Calculated properties

Q: What does r2SCAN+D3(BJ) give for a substitutional carbon impurity at the nitrogen site (CN) (site 2 of 3) in Al<sub>2</sub>B<sub>4</sub>N<sub>5</sub>P (space group P1) (1 out of 15)?
A: The lattice constant a is 4.864 Å, the lattice constant b is 4.864 Å, the lattice constant c is 6.920 Å, the mean distance from the doped site to its 3 nearest neighbours is 1.556 Å and the change in volume per atom is -1.048 %.

Q: What does TASK give for a substitutional phosphorus impurity at the selenium site (PSe) in Sc<sub>2</sub>S<sub>2</sub>Se (space group Immm) (1 out of 7)?
A: The net spin moment of the cell is 1 μB.